DFT (LDA) run on Ga₄Al₃As₇ [Cm, No. 8], +2.4% biaxial strain in the (100) plane finished: unit-cell edge length a = 13.05 Å, unit cell dimension b = 4.086 Å, c-axis length = 12.23 Å, crystal density = 4.530 g/cc, average nearest-neighbour interatomic distance = 2.446 Å, shortest As nearest-neighbour distance = 2.444 Å